| crystal | space group | case | functional | density of states within about 0.2 eV of the Fermi level [states/eV per atom] |
|---|---|---|---|---|
| WMoVCrC2 | P4mm | on the lattice of NbMoVCrC2 | PBEsol | 0.518 |